| Crystal | Symmetry | Method | Stiffness matrix element C44 [GPa] | Isotropic Poisson ratio (VRH) | vL (polycrystal) [km s⁻¹] | Shear sound speed (polycrystalline) [km s⁻¹] | Elastic Debye temperature θD [K] |
|---|---|---|---|---|---|---|---|
| CaAg2La | Fm-3m | r2SCAN | 22.71 | 0.323 | 3.512 | 1.795 | 201.2 |